| Compound | Symmetry | Case | Method | Calculated bandgap [eV] |
|---|---|---|---|---|
| C4 Hf2 Si1 Zr1 | P3m1, No. 156 | P3m1 order with 30% unlike pairs | GW (G0W0 from HSE06) | 1.78 |